DFT results

InGa3S4 in P3m1
functional: PBE+D3(BJ)
volume: 23 Å³ per atom

Mg₂YCSb in P4/mmm
functional: SCAN
density of states within about 0.2 eV of the Fermi level: 0.098 states/eV per atom